DFT results

Within r2SCAN+rVV10, the ligand transfer F* + SiHCl(CH3)2 → Cl* + SiHF(CH3)2, which hands Cl to a top Hf atom (originally bonded to 5 F and 1 O) on F-covered amorphous HfO₂ (6.7 F atoms/nm²) (1.19 nm² cell) (remark: one patch of a glass that a learned potential made; the surface is metastable, as it has a lower form) is found to have a Cl-Hf distance of the newly formed bond in the product of 2.35 Å.